Computed values

With DFT (PBEsol), we obtain for monoclinic SnN3Cl (P21/m) a mean distance from the Sn site to its 9 nearest neighbours of 2.853 Å.